crystal	symmetry	system	theory	result
orthorhombic SrAgAsO4	Cmcm, #63	valence-band holes	r²SCAN + spin-orbit coupling	300 K Seebeck coefficient when doped to 1e+18 carriers per cubic centimeter 671 μV K⁻¹; 300 K Seebeck coefficient when doped to 1e+19 carriers per cubic centimeter 473 μV K⁻¹; 300 K Seebeck coefficient when doped to 1e+20 carriers per cubic centimeter 280 μV K⁻¹; 300 K Seebeck coefficient when doped to 1e+21 carriers per cubic centimeter 118 μV K⁻¹
Mn3Al10	P63/mmc	-	r2SCAN meta-GGA	dω_max/dP 6.4 cm-1/GPa; mode Grüneisen parameter γ(ω_max) 1.50; lowest mode Grüneisen constant from 50 cm-1 upwards 1.25; volumetric elastic modulus 101 GPa